{"formula": "CoRhZnB", "sg": "P2_1", "xc": "PET-OMat-S (machine-learned potential)", "ΔH_mix relative to Rh2ZnB (Cmcm) and Co2ZnB (Cmcm) [meV per atom]": 32.38}